First-principles data

Q: What does MACE-MPA-0 (machine-learned potential) give for Ag2 Hg1 Si1 Te4(100) [I-42m] (6.2 Å thick film)?
A: The E_surf is 0.31 J m⁻².

Task: estimate the DFT (LDA) result for O5 Sc2 Sn1(001) [Cmcm] (5.2 Å thick film) (remark: doubtful: it includes the strain energy of another functional's geometry).
Answer: E_surf 1.68 J m⁻²

Q: What does AM05 give for Cs1 K1 Se1(110) [F-43m] (5.7 Å thick film) (remark: doubtful: it includes the strain energy of another functional's geometry)?
A: The E_surf is 0.12 J m⁻².

Task: estimate the DFT-PBE result for Au1 Pd1(11-20) [R-3m] (4.3 Å thick film).
Answer: E_surf 1.30 J m⁻²

Q: What does PET-MAD-S 1.6 (machine-learned potential) give for C1 Ge2 Si2 Sn1(100) [Imm2] (5.8 Å thick film)?
A: The E_surf is 1.23 J m⁻².

In experiments on Pt (Fm-3m), the mean surface energy is 2.28 J/m² (polycrystal).
Task: estimate the EAM (force field) result for the (001) surface of Pt [Fm-3m] (11.8 Å film).
Answer: E_surf 1.65 J m⁻²

Q: What does DFT (LDA) give for C2 Ta1 Ti1(10-10) [R-3m] (3.6 Å thick film) (remark: doubtful: it includes the strain energy of another functional's geometry)?
A: The E_surf is 3.60 J m⁻².

Task: estimate the DFT-PBEsol result for Hg2 Mg1 S2 Se1(100) [I-4m2] (6.3 Å thick film).
Answer: E_surf 0.37 J m⁻²